AuCaSrZn (#38) by PET-OMAD-S (machine-learned potential) (remark: without LO-TO splitting) → top zone-centre optical mode 164 cm-1
Al6As5Sb (#21) by PET-OMAD-S+D3(BJ) (machine-learned potential) → ΔEf -0.3 eV per atom
CaPdAgZn (R3m) by r²SCAN → volume 21 Å³/atom
Pt2RhSc (#123), +2% uniaxial strain along [100] by HSE → calculated electronic band gap 0.0 eV